{"compound": "FeCoPt6", "space_group": "P4mm, tetragonal", "method": "GGA-PBEsol", "ΔE_f [eV atom⁻¹]": -0.1}
{"compound": "Zr3V2S2Se8", "space_group": "P3m1", "method": "vdW-DF-cx", "remark": "doubtful: it includes the strain energy of another functional's geometry", "ΔE_f [eV atom⁻¹]": -1.2}
{"compound": "greenockite (cadmium sulfide)", "method": "optB88-vdW", "ΔE_f [eV atom⁻¹]": -0.8, "experimental value": "formation enthalpy = -34 kcal/mol, or -0.737 eV/atom"}
{"compound": "KSr2V3O10", "space_group": "P4/mmm, tetragonal", "method": "PBE+U", "ΔE_f [eV atom⁻¹]": -2.7}
{"compound": "Y4GaAlSb6", "space_group": "Pm, monoclinic", "method": "r²SCAN", "ΔE_f [eV atom⁻¹]": -0.7}
{"compound": "HfVMoSi6", "space_group": "P2, monoclinic", "method": "PET-MAD-S 1.6 (machine-learned potential)", "ΔE_f [eV atom⁻¹]": -0.4}
{"compound": "HNiO2", "space_group": "Cmcm, orthorhombic", "method": "r²SCAN", "ΔE_f [eV atom⁻¹]": -1.0, "experimental value": "HNiO2 (phase not stated): formation enthalpy = -391.2 kJ/mol (298 K)"}
{"compound": "SrMg2Al2", "space_group": "Cm, monoclinic", "method": "GGA-PBEsol", "remark": "doubtful: it includes the strain energy of another functional's geometry", "ΔE_f [eV atom⁻¹]": -0.1}